At the r2SCAN+rVV10 level, a cluster of 5 Fe atoms on a single layer of 1T-PtSe2 (remark: this method missed its lab check; reactions weren't searched for, so a lower one may exist) shows an energy of the configuration with broken surface bonds relative to the lowest-energy intact one of -6.59 eV.
According to r2SCAN+rVV10, W_6 on NH-terminated TiN(111), NH filling every site of the next N layer (remark: an idealized termination; this method missed its lab check; reactions weren't searched for, so a lower one may exist) has an energy of the configuration with broken surface bonds relative to the lowest-energy intact one of -7.10 eV.
At the r2SCAN+rVV10 level, Cu_6/H:Ge(100)-(2×1), each dimer atom singly H-capped (remark: this method missed its lab check; reactions weren't searched for, so a lower one may exist) shows an energy of the configuration with broken surface bonds relative to the lowest-energy intact one of -2.48 eV.
At the r2SCAN+rVV10 level, Ti_3 cluster on α-cristobalite SiO2(101) with 4.9 single silanols per nm² (remark: this method missed its lab check; reactions weren't searched for, so a lower one may exist) shows an energy of the configuration with broken surface bonds relative to the lowest-energy intact one of -6.26 eV.
According to r2SCAN+rVV10, Mo_2 cluster on the clean m-ZrO2(-111) surface (remark: this method missed its lab check; reactions weren't searched for, so a lower one may exist) has an energy of the configuration with broken surface bonds relative to the lowest-energy intact one of 0.05 eV.